Calculated properties

PBEsol predicts that TeSe [I4/mmm] (remark: doubtful) has a configurational energy (P4/mmm ordering taken as zero) of -19.34 meV atom⁻¹. LDA predicts that ordered Mg$_{0.5}$Hg$_{0.5}$Te [Fd$\bar{3}$m] (remark: doubtful: it includes the strain energy of another functional's geometry) has a configurational energy (P4/mmm ordering taken as zero) of 63.56 meV atom⁻¹.